## Al<sub>4</sub>Ga<sub>2</sub>P<sub>3</sub>Sb<sub>3</sub> (#115), -1.2% (001) biaxial strain
MACE-MPA-0 (machine-learned potential) results
elastic strain energy: 2.055 meV per atom
avg. in-plane stress (+ = tension): -1.111 GPa

## AgPt<sub>6</sub>Sc (#123), -0.8% (001) biaxial strain
MACE-MPA-0 (machine-learned potential) results
elastic strain energy: 1.364 meV per atom
avg. in-plane stress (+ = tension): -1.730 GPa

## Fe<sub>4</sub>V<sub>3</sub> (#139), +2% (001) biaxial strain
PET-OMat-S (machine-learned potential) results
elastic strain energy: 8.844 meV per atom
avg. in-plane stress (+ = tension): 5.694 GPa

## Ca3RhCu (P21/m), +0.8% biaxial strain in the (100) plane
MACE-MPA-0 (machine-learned potential) results
elastic strain energy: 0.509 meV per atom
avg. in-plane stress (+ = tension): 0.378 GPa

## cadmium dolomite (CdMgC<sub>2</sub>O<sub>6</sub>), -4.5% [11-20] uniaxial strain
PBEsol results
elastic strain energy: 11.11 meV per atom
uniaxial stress (tension positive): -7.444 GPa

## Pb<sub>7</sub>S<sub>3</sub>Se<sub>3</sub>Te (#160), -1% (0001) biaxial strain
PBEsol results
elastic strain energy: 1.383 meV per atom
avg. in-plane stress (+ = tension): -0.772 GPa

## Ba<sub>4</sub>SnGeBi<sub>4</sub> (#8), +2.4% equibiaxial strain in (010), other strain components zero
PET-OMat-S (machine-learned potential) results
elastic strain energy: 8.093 meV per atom
avg. in-plane stress (+ = tension): 1.288 GPa

## thortveitite-type indium disilicate, -4.5% equibiaxial strain in (010), other strain components zero
MACE-MPA-0 (machine-learned potential) results
elastic strain energy: 59.40 meV per atom
avg. in-plane stress (+ = tension): -18.88 GPa

## Al<sub>2</sub>Ga<sub>2</sub>NAs<sub>3</sub> (#115), +0.75% (001) biaxial strain
GFN1-xTB (tight binding) results
elastic strain energy: 0.680 meV per atom
avg. in-plane stress (+ = tension): 0.718 GPa

## Ti<sub>2</sub>YN<sub>3</sub> (#139), -1% (001) biaxial strain
r2SCAN results
elastic strain energy: 3.845 meV per atom
avg. in-plane stress (+ = tension): -5.297 GPa

## laitakarite (Bi<sub>4</sub>Se<sub>3</sub>) (#166), +2.4% uniaxial deformation along [0001], cell otherwise fixed
r2SCAN+D3(BJ) results
elastic strain energy: 1.835 meV per atom
uniaxial stress (tension positive): 0.754 GPa

## CrLiKO<sub>4</sub> (#82), -1% (001) biaxial strain
r2SCAN results
elastic strain energy: 0.462 meV per atom
avg. in-plane stress (+ = tension): -0.297 GPa